First-principles data

Within r2SCAN, the recoil ejection of H from the surface of Si<sub>0.5</sub>Ge<sub>0.5</sub>(100)(2×1) with one H at each end of every dimer, after taking up 3.3 × 10¹⁴ HCl/cm² (1.22 nm² slab at 0 K, H launched along the outward normal from 2.10 Å below the top atom, 1 bond to substrate Ge) (remark: Bader's method divides the host's own bonds unreliably) is found to have a pre-recoil average Bader net charge of the germanium atoms bonded to it of 0.10 e.